Relaxed structures from a DFT study of SiH2(NHtBu)2 adsorbed on bare Ti(0001)

They can include metastable forms and reference structures, such as a clean host or a free molecule. Learned potentials proposed many of the starting structures, and made any amorphous part.

A slab (C8H22N2SiTi84, net moment 12.8 μB), relaxed in rev-vdW-DF2 with the first 42 atoms held:
117
Lattice="13.3675 0 0 -6.6838 11.5766 0 0 0 30.8884" pbc="T T F"
Ti 4.456 0 4.982
Ti 7.321 0.551 4.982
Ti 10.185 1.103 4.982
Ti -0.318 1.654 4.982
Ti 2.546 2.205 4.982
Ti 5.41 2.756 4.982
Ti 8.275 3.308 4.982
Ti -2.228 3.859 4.982
Ti 0.637 4.41 4.982
Ti 3.501 4.961 4.982
Ti 6.365 5.513 4.982
Ti 9.23 6.064 4.982
Ti -1.273 6.615 4.982
Ti 1.591 7.166 4.982
Ti 4.456 7.718 4.982
Ti 7.321 8.269 4.982
Ti -3.183 8.82 4.982
Ti -0.318 9.371 4.982
Ti 2.546 9.923 4.982
Ti 5.411 10.474 4.982
Ti -5.093 11.025 4.982
Ti 8.912 0 7.287
Ti 11.777 0.551 7.287
Ti 1.273 1.103 7.287
Ti 4.137 1.654 7.287
Ti 7.002 2.205 7.287
Ti 9.866 2.756 7.287
Ti -0.637 3.308 7.287
Ti 2.228 3.859 7.287
Ti 5.093 4.41 7.287
Ti 7.957 4.961 7.287
Ti -2.546 5.513 7.287
Ti 0.318 6.064 7.287
Ti 3.183 6.615 7.287
Ti 6.047 7.166 7.287
Ti -4.456 7.718 7.287
Ti -1.591 8.269 7.287
Ti 1.273 8.82 7.287
Ti 4.137 9.371 7.287
Ti 7.002 9.923 7.287
Ti -3.501 10.474 7.287
Ti -0.637 11.025 7.287
Ti -0.257 1.66 9.642
Ti 5.386 2.779 9.611
Ti 9.19 6.132 9.631
Ti -0.388 9.377 9.637
Ti 5.439 10.428 9.641
Ti 4.515 0.018 9.707
Ti 7.33 0.448 9.671
Ti 10.031 1.155 9.735
Ti 2.558 2.167 9.687
Ti 8.339 3.358 9.662
Ti 11.094 3.731 9.721
Ti 0.587 4.423 9.653
Ti 3.539 4.97 9.687
Ti 6.332 5.471 9.682
Ti -1.22 6.604 9.663
Ti 1.609 7.098 9.663
Ti 4.38 7.747 9.68
Ti 7.337 8.28 9.696
Ti -3.205 8.79 9.678
Ti 2.61 10.044 9.708
Ti -5.091 11.04 9.683
Ti 11.704 0.585 11.716
Ti -2.585 5.495 11.733
Ti 1.293 8.839 11.694
Ti 7.051 2.175 11.811
Ti -0.64 3.275 11.813
Ti 2.202 3.86 11.787
Ti 7.997 4.969 11.798
Ti 6.02 7.173 11.795
Ti -1.602 8.236 11.819
Ti 4.16 9.427 11.846
Ti -3.492 10.468 11.808
Ti 1.261 1.09 11.873
Ti 4.203 1.698 11.865
Ti 5.11 4.317 11.893
Ti 0.342 6.058 11.863
Ti 3.2 6.598 11.868
Ti 8.9 7.722 11.891
Ti 6.994 9.956 11.857
Ti -0.559 10.978 11.902
Ti 9.815 2.809 12.272
Ti 2.141 11.569 12.292
H 5.523 2.693 12.919
Si 8.186 1.805 14.179
H -0.074 10.004 14.187
H 9.214 3.863 14.375
N 8.81 0.1 14.503
N 9.64 2.918 14.462
H -1.269 4.133 14.493
H 2.193 8.965 14.468
H 9.823 0.106 14.683
H 11.944 1.553 14.755
H -0.547 11.475 15.115
C 0.015 10.53 15.163
H 7.193 2.087 15.265
H -2.496 5.165 15.265
C -1.889 4.254 15.398
C 2.243 9.418 15.474
C 1.486 10.747 15.515
C 10.596 3.025 15.633
C 11.484 1.785 15.731
H 3.308 9.559 15.725
H -0.464 9.883 15.913
H 10.934 0.903 16.089
H 1.812 8.706 16.193
H -1.214 4.41 16.253
H -1.071 1.969 16.45
C 9.791 3.231 16.922
H 9.184 4.148 16.858
C 1.581 11.33 16.932
H 7.709 0.698 17.013
H 9.117 2.387 17.113
H 2.627 11.505 17.223
H 1.149 10.621 17.654
H 10.469 3.331 17.784

A slab (C8H22N2SiTi84), relaxed in vdW-DF2 with the first 42 atoms held:
117
Lattice="13.6305 0 0 -6.8152 11.8044 0 0 0 31.496" pbc="T T F"
Ti 4.544 0 5.08
Ti 7.465 0.562 5.08
Ti 10.386 1.125 5.08
Ti -0.324 1.687 5.08
Ti 2.596 2.248 5.08
Ti 5.517 2.81 5.08
Ti 8.438 3.373 5.08
Ti -2.272 3.935 5.08
Ti 0.649 4.497 5.08
Ti 3.57 5.059 5.08
Ti 6.49 5.622 5.08
Ti 9.411 6.183 5.08
Ti -1.298 6.745 5.08
Ti 1.623 7.307 5.08
Ti 4.544 7.87 5.08
Ti 7.465 8.432 5.08
Ti -3.245 8.994 5.08
Ti -0.324 9.556 5.08
Ti 2.596 10.118 5.08
Ti 5.517 10.68 5.08
Ti -5.193 11.242 5.08
Ti 9.087 0 7.43
Ti 12.008 0.562 7.43
Ti 1.298 1.125 7.43
Ti 4.218 1.687 7.43
Ti 7.139 2.248 7.43
Ti 10.06 2.81 7.43
Ti -0.649 3.373 7.43
Ti 2.272 3.935 7.43
Ti 5.193 4.497 7.43
Ti 8.114 5.059 7.43
Ti -2.596 5.622 7.43
Ti 0.324 6.183 7.43
Ti 3.245 6.745 7.43
Ti 6.166 7.307 7.43
Ti -4.544 7.87 7.43
Ti -1.623 8.432 7.43
Ti 1.298 8.994 7.43
Ti 4.218 9.556 7.43
Ti 7.139 10.118 7.43
Ti -3.57 10.68 7.43
Ti -0.649 11.242 7.43
Ti -0.271 1.689 9.828
Ti 5.53 2.812 9.816
Ti 0.611 4.503 9.841
Ti 9.388 6.252 9.812
Ti -0.375 9.53 9.808
Ti 5.544 10.647 9.827
Ti 4.564 0.016 9.884
Ti 7.487 0.492 9.867
Ti 2.617 2.229 9.875
Ti 8.49 3.403 9.866
Ti 11.3 3.813 9.913
Ti 3.606 5.049 9.875
Ti 6.456 5.6 9.868
Ti -1.253 6.73 9.853
Ti 1.658 7.247 9.853
Ti 4.486 7.891 9.868
Ti 7.469 8.438 9.885
Ti -3.254 8.987 9.874
Ti 2.635 10.242 9.905
Ti -5.185 11.244 9.874
Ti 10.24 1.172 9.953
Ti 1.308 9.007 11.945
Ti 11.953 0.589 11.962
Ti -0.663 3.34 12.033
Ti 2.241 3.94 12.032
Ti 8.165 5.079 12.011
Ti -2.637 5.601 11.973
Ti 6.14 7.31 12.048
Ti 1.294 1.114 12.086
Ti 4.287 1.734 12.099
Ti 7.222 2.202 12.116
Ti 5.225 4.401 12.115
Ti 0.356 6.179 12.079
Ti 3.28 6.709 12.091
Ti 9.077 7.879 12.099
Ti -1.627 8.401 12.055
Ti 4.231 9.613 12.057
Ti 7.125 10.152 12.084
Ti -3.565 10.686 12.065
Ti -0.584 11.176 12.051
Ti 10.027 2.881 12.543
Ti 2.173 11.753 12.575
H 5.614 2.759 13.157
Si 8.389 1.813 14.554
H 9.364 3.907 14.743
H -0.003 10.228 14.724
N 9.824 2.989 14.816
N 9.043 0.099 14.864
H -1.387 4.334 14.871
H 2.328 9.156 14.878
H 10.056 0.118 14.998
H 12.247 1.754 15.145
H 7.42 2.062 15.659
H -2.645 5.298 15.656
C 0.162 10.702 15.697
H -0.417 11.627 15.734
C -2.002 4.42 15.771
C 2.449 9.627 15.857
C 1.662 10.952 15.944
C 10.793 3.141 16.006
H 3.519 9.792 16.021
C 11.743 1.931 16.099
H 11.223 1.019 16.395
H -0.228 10.027 16.464
H -1.337 4.595 16.621
H 2.095 8.927 16.618
H -1.122 2.125 16.853
H 9.332 4.192 17.247
C 9.982 3.314 17.312
C 1.848 11.55 17.36
H 8.103 0.674 17.477
H 9.358 2.446 17.519
H 2.901 11.743 17.577
H 1.48 10.842 18.106
H 10.658 3.456 18.159

A slab (Ti84, net moment 14.8 μB), relaxed in rev-vdW-DF2 with the first 42 atoms held:
84
Lattice="13.3675 0 0 -6.6838 11.5766 0 0 0 30.8884" pbc="T T F"
Ti 4.456 0 4.982
Ti 7.321 0.551 4.982
Ti 10.185 1.103 4.982
Ti -0.318 1.654 4.982
Ti 2.546 2.205 4.982
Ti 5.41 2.756 4.982
Ti 8.275 3.308 4.982
Ti -2.228 3.859 4.982
Ti 0.637 4.41 4.982
Ti 3.501 4.961 4.982
Ti 6.365 5.513 4.982
Ti 9.23 6.064 4.982
Ti -1.273 6.615 4.982
Ti 1.591 7.166 4.982
Ti 4.456 7.718 4.982
Ti 7.321 8.269 4.982
Ti -3.183 8.82 4.982
Ti -0.318 9.371 4.982
Ti 2.546 9.923 4.982
Ti 5.411 10.474 4.982
Ti -5.093 11.025 4.982
Ti 8.912 0 7.287
Ti 11.777 0.551 7.287
Ti 1.273 1.103 7.287
Ti 4.137 1.654 7.287
Ti 7.002 2.205 7.287
Ti 9.866 2.756 7.287
Ti -0.637 3.308 7.287
Ti 2.228 3.859 7.287
Ti 5.093 4.41 7.287
Ti 7.957 4.961 7.287
Ti -2.546 5.513 7.287
Ti 0.318 6.064 7.287
Ti 3.183 6.615 7.287
Ti 6.047 7.166 7.287
Ti -4.456 7.718 7.287
Ti -1.591 8.269 7.287
Ti 1.273 8.82 7.287
Ti 4.137 9.371 7.287
Ti 7.002 9.923 7.287
Ti -3.501 10.474 7.287
Ti -0.637 11.025 7.287
Ti 4.458 0.032 9.679
Ti 7.348 0.537 9.679
Ti 10.16 1.087 9.678
Ti -0.318 1.684 9.681
Ti 2.574 2.19 9.678
Ti 5.384 2.742 9.678
Ti 8.277 3.338 9.68
Ti -2.201 3.844 9.68
Ti 0.61 4.395 9.677
Ti 3.504 4.993 9.678
Ti 6.394 5.496 9.679
Ti 9.205 6.049 9.677
Ti -1.27 6.647 9.677
Ti 1.618 7.148 9.68
Ti 4.428 7.703 9.68
Ti 7.321 8.3 9.677
Ti -3.157 8.804 9.68
Ti -0.345 9.357 9.679
Ti 2.547 9.953 9.676
Ti 5.437 10.459 9.678
Ti -5.119 11.012 9.677
Ti 11.776 0.553 11.809
Ti 1.276 1.103 11.821
Ti 7.003 2.206 11.808
Ti 9.868 2.755 11.823
Ti 2.229 3.861 11.805
Ti 5.095 4.411 11.821
Ti -2.546 5.515 11.806
Ti 0.318 6.062 11.822
Ti 6.048 7.167 11.806
Ti 8.911 7.716 11.821
Ti 1.276 8.821 11.805
Ti 4.136 9.373 11.821
Ti -3.5 10.476 11.806
Ti -0.636 11.027 11.822
Ti 8.913 -0.001 11.878
Ti 4.139 1.654 11.881
Ti -0.635 3.309 11.881
Ti 7.96 4.962 11.88
Ti 3.185 6.615 11.884
Ti -1.589 8.27 11.879
Ti 7.005 9.924 11.877
